First-principles data

According to PBEsol ΔSCF on r²SCAN+rVV10 geometries, a Si atom (in C3H9Si; bonded to 3 C, and to O of the surface) of reacted SiMe3Cl (split into C3H9Si (on O) and Cl (on Ga)) on clean (010) surface of β-Ga2O3 (coverage 0.73 per nm²) (remark: its lab check passed, but had no case like this; the surface is metastable, as it has a lower form; other products may be lower) has a core-level Si 2p3/2 binding energy (from the vacuum level of the adsorbate-free surface, calibrated to one measured line) of 106.76 eV. According to LAK on r²SCAN geometries, an O atom (bonded to 1 In, 2 Ga and 1 Zn; to 1 In, 1 Ga and 2 Zn without the defect; 3.83 Å from the defect) at interstitial H (charge -1; as a hydroxyl; nearest metals Zn at 2.3 Å, Zn at 2.3 Å, Zn at 2.6 Å, Zn at 2.7 Å and In at 2.8 Å) in amorphous In-Ga-Zn oxide (In:Ga:Zn = 1:3:6) (remark: such values missed their lab check; a learned potential made the glass; metals trap two of the electrons, and in HSE06 such forms are almost never as stable as charge +1) has a quadrupole coupling C_Q of ¹⁷O of -2.79 MHz. According to PBEsol on HSE06 geometries, Al-site Ta in AlN (charge 0, spin 1, about C3v symmetry) has a net spin on all the Al atoms of 0.34 electrons, a net spin on all the N atoms of 0.50 electrons and a net spin on all the Ta atoms of 1.16 electrons. At the DFT-PBEsol level, Ge diffusion along the (11-21)[1-100] symmetric tilt grain boundary in hcp Ru (remark: the same calculation in r2SCAN missed its lab check) shows a migration barrier of the pair of substitutional Ge and a vacancy on Ru sites (along [1-100]) of 1.50 eV and a migration barrier of the pair of substitutional Ge and a vacancy on Ru sites (along [11-2-6]) of 1.61 eV.